DFT results

K<sub>5</sub>Au<sub>9</sub> (space group R3m) by r2SCAN => energy of formation -0.33 eV per atom
CaSbS2Br (space group C2/m) by rev-vdW-DF2 => energy of formation -1.24 eV per atom
manganese silicon nitride (MnSiN<sub>2</sub>) (space group I-42d) by r2SCAN => energy of formation -1.05 eV per atom
Sn<sub>2</sub>IF<sub>3</sub> (space group Cmcm) by r²SCAN+rVV10 => energy of formation -1.98 eV per atom